First-principles data

r2SCAN+SOC run on Ag3Te in Pm-3m (remark: doubtful: it includes the strain energy of another functional's geometry) finished: formation energy = 0.03 eV atom⁻¹
SCAN+rVV10 run on trigonal Sc3Pt2 in P-3m1 (remark: doubtful: it includes the strain energy of another functional's geometry) finished: formation energy = -1.31 eV atom⁻¹
HSE06 run on rhombohedral CoAuSn6 in R-3 (remark: doubtful: it includes the strain energy of another functional's geometry) finished: formation energy = 0.13 eV atom⁻¹
N12 run on tetragonal Ag6SiSO8 in I4_1/amd (remark: doubtful: it includes the strain energy of another functional's geometry) finished: formation energy = -0.96 eV atom⁻¹
SevenNet-l3i5 (machine-learned potential) run on Hf5ZrCo2 in Cm finished: formation energy = -0.27 eV atom⁻¹
AM05 run on Bi2SiO5 in Cmc21 (remark: doubtful: it includes the strain energy of another functional's geometry) finished: formation energy = -1.77 eV atom⁻¹
r²SCAN run on trigonal SrScPt2Ga2 in P-3m1 finished: formation energy = -1.06 eV atom⁻¹
r2SCAN+SOC run on Ca3PtAl3Sn2 in P-62m (remark: doubtful: it includes the strain energy of another functional's geometry) finished: formation energy = -0.73 eV atom⁻¹
PBEsol run on monoclinic Pr2Ag2O5 in C2/m finished: formation energy = -2.02 eV atom⁻¹
PBEsol run on orthorhombic PdPt3Ge2 in Pmc2_1 finished: formation energy = -0.44 eV atom⁻¹
vdW-DF3-opt1 run on orthorhombic Sr2CaIr in Pnma (remark: doubtful: it includes the strain energy of another functional's geometry) finished: formation energy = -0.26 eV atom⁻¹
HSE06 run on tetragonal Rb3IrO4 in I4/mmm finished: formation energy = -1.16 eV atom⁻¹